formula	symmetry	system	method	remark	result
V4C3 (10-11) surface	R-3m, #166	12.5 Å film	GGA-PBEsol	-	density of states within about 0.2 eV of the Fermi energy 0.551 states/eV per atom
V3S4 (010) surface	C2/m, #12	7.9 Å film	DFT-LDA	not the ground state	density of states within about 0.2 eV of the Fermi energy 0.871 states/eV per atom; spin polarization near the Fermi level 26.01 %; maximum site-projected spin moment 1.644 Bohr magnetons
LaCu2SnSb	-	(110) surface slab, about 9 Å thick ({100} on the underlying tetragonal axes), with Au for the outermost Cu	HSE	-	density of states within about 0.2 eV of the Fermi energy 0.304 states/eV per atom
Rh2InP	Pmmn, #59	-	HSE	-	density of states within about 0.2 eV of the Fermi energy 0.234 states/eV per atom
CoRuP2	P21/m	(001) surface, 17.3 Å film	r²SCAN	-	density of states within about 0.2 eV of the Fermi energy 0.411 states/eV per atom
Sc4GeTe4	C2/m	-	DFT-LDA	-	density of states within about 0.2 eV of the Fermi energy 0.152 states/eV per atom
Ru2CoAl3 (100) surface	P4/nmm, #129	10.4 Å film	GGA-PBEsol	-	density of states within about 0.2 eV of the Fermi energy 0.859 states/eV per atom
Cu8Sn	I4/mmm, #139	-	EV93	doubtful	density of states within about 0.2 eV of the Fermi energy 0.275 states/eV per atom
Nb8Ni (110) surface	I4/mmm, #139	20.3 Å film	r²SCAN+rVV10	-	density of states within about 0.2 eV of the Fermi energy 1.048 states/eV per atom
Ti2RhS4 (110) surface	C2/m, #12	9.7 Å film	r²SCAN	-	density of states within about 0.2 eV of the Fermi energy 0.442 states/eV per atom
LiCaCoH6	-	(110) surface slab, about 9 Å thick, with Cl for the outermost H	GGA-PBEsol	-	density of states within about 0.2 eV of the Fermi energy 0.112 states/eV per atom
VRu2Zn (110) surface	Fm-3m, #225	8.4 Å film	GGA-PBEsol	-	density of states within about 0.2 eV of the Fermi energy 0.810 states/eV per atom
NbPd (100) surface	C2/m, #12	9.1 Å film	r²SCAN	-	density of states within about 0.2 eV of the Fermi energy 0.937 states/eV per atom
IrPtSi (110) surface	F-43m, #216	11.9 Å film	DFT-LDA	-	density of states within about 0.2 eV of the Fermi energy 0.437 states/eV per atom
TaPt	P4/mmm, #123	-	HSE12s	-	density of states within about 0.2 eV of the Fermi energy 0.417 states/eV per atom; average Fermi velocity 7.805 10⁵ m/s
MnRhCoSi (110) surface	F-43m, #216	6.1 Å film	r²SCAN	-	density of states within about 0.2 eV of the Fermi energy 0.487 states/eV per atom; spin polarization near the Fermi level 15.59 %; maximum site-projected spin moment 3.948 Bohr magnetons